Computed values

r2SCAN+rVV10 predicts that a neutral vacancy on the Mn sublattice in a sheet of Mn$_2$GeI$_6$ (simulation box of 36 atoms) (remark: not the ground state) has an E$_{vac}$ − E$_F$ of 6.0 eV. r2SCAN gives MgPtAgGa(110) (F$\bar{4}$3m, No. 216) (film thickness 4.5 Å) an E$_{vac}$ − E$_F$ of 3.7 eV. LDA predicts that Ag$_4$SnSe$_5$(001) (I4/m, No. 87) (film thickness 10.9 Å) has an E$_{vac}$ − E$_F$ of 5.0 eV. r2SCAN+D3(BJ) gives an ultrathin sheet of ScIBr (P2$_1$/m, No. 11) (N = 2 layers) an E$_{vac}$ − E$_F$ of 3.3 eV. HSE06 predicts that Pt$_8$In(100) (I4/mmm, No. 139) (film thickness 4.2 Å) has an E$_{vac}$ − E$_F$ of 5.1 eV. LDA gives the (001) surface of TiTa (P4/nmm) (6.4 Å film) an E$_{vac}$ − E$_F$ of 3.5 eV. PBEsol predicts that Cu3Au-type PtNi$_3$(111) (film thickness 6.2 Å) has an E$_{vac}$ − E$_F$ of 5.3 eV. LDA predicts that MnAg$_3$S$_4$(100) (I$\bar{4}$2m, No. 121) (film thickness 14.0 Å) has an E$_{vac}$ − E$_F$ of 5.7 eV. PBEsol predicts that a (100) film of Rh2AgSn2 (about 11 Å thick (on the ordered crystal's own axes)) has an E$_{vac}$ − E$_F$ of 4.5 eV. PBEsol gives Y$_5$Te(110) (P4/mmm, No. 123) (film thickness 8.0 Å) an E$_{vac}$ − E$_F$ of 3.1 eV. PBEsol gives the (010) surface of Au3Sn2Bi (P21/m) (8.4 Å film) an E$_{vac}$ − E$_F$ of 4.2 eV. r2SCAN+D3(BJ) gives ScIrSn(10$\bar{1}$0) (P$\bar{6}$2m, No. 189) (film thickness 19.5 Å) an E$_{vac}$ − E$_F$ of 4.1 eV. PBEsol gives AgCu$_4$(101) (P4/mmm, No. 123) (film thickness 10.6 Å) an E$_{vac}$ − E$_F$ of 4.5 eV. r2SCAN+SOC predicts that TaNbNi(100) (Fddd, No. 70) (film thickness 7.5 Å) has an E$_{vac}$ − E$_F$ of 4.3 eV. PBEsol gives the (11-20) surface of VZrCN (R-3m) (7.7 Å film) an E$_{vac}$ − E$_F$ of 3.2 eV. r2SCAN+SOC predicts that Mo$_3$GeSi$_5$(010) (Imm2, No. 44) (film thickness 19.3 Å) has an E$_{vac}$ − E$_F$ of 4.8 eV. r2SCAN+rVV10 gives Ti$_4$NiGaN$_2$(11$\bar{2}$0) (P$\bar{6}$m2, No. 187) (film thickness 7.4 Å) an E$_{vac}$ − E$_F$ of 3.3 eV. SG4 predicts that the (10-11) surface of Ti (P6/mmm) (15.9 Å film) has an E$_{vac}$ − E$_F$ of 3.9 eV. As measured, Ti (P63/mmc) has a work function of 4.3 eV (approximate value). PBEsol predicts that the (100) surface of MnAu3 (I4/mmm) (8.0 Å film) has an E$_{vac}$ − E$_F$ of 4.9 eV. r2SCAN gives a slab model of the (100) surface of CaAu$_2$In$_2$ (~9 Å thick, indexed on the ordered crystal's axes, outermost In replaced by Sn) an E$_{vac}$ − E$_F$ of 4.2 eV. r2SCAN predicts that Hf$_3$Zr$_2$CN$_4$(110) (I4mm, No. 107) (film thickness 4.5 Å) has an E$_{vac}$ − E$_F$ of 2.8 eV. BEEF-vdW predicts that the (001) surface of NiFe (I41/amd) (12.4 Å film) has an E$_{vac}$ − E$_F$ of 4.8 eV. r2SCAN predicts that the (001) surface of Pt6Pd5Ga (Immm) (17.5 Å film) has an E$_{vac}$ − E$_F$ of 5.3 eV. r2SCAN+D3(BJ) gives the (10-10) surface of Ti2V4W3 (P-3m1) (11.3 Å film) an E$_{vac}$ − E$_F$ of 3.8 eV.